First-principles data

crystal  symmetry  system  method  work function [eV]
Co2PtCu2  Immm, no. 71  (110) facet, 6.3 Å thin film  DFT-PBEsol  5.20